Simulation summary

alpha-P4S4 (C2/c); hybrid DFT (HSE06); computed band gap: 2.93 eV
O12ScY7 (C2/c); hybrid DFT (HSE06); computed least direct gap: 5.54 eV